PET-MAD-S 1.6 (machine-learned potential) predicts that As5P3 in P3m1 (remark: doubtful: it includes the strain energy of another functional's geometry) has a mixing energy relative to P and As in the P-3m1 structure of 30.78 meV/atom.